First-principles data

Compound  Space group  Functional  Remark  Result  experiment
antifluorite K2S  -  revPBE  -  lattice constant a 7.594 Å  a = 7.39 Å (fluorite, X-ray diffraction)
YAG (Y3Al5O12)  Ia-3d  HSE06 hybrid DFT  of the electrons alone, at long wavelengths  refractive index 1.82; birefringence 0.000  refractive index 1.832 (garnet, at 589 nm)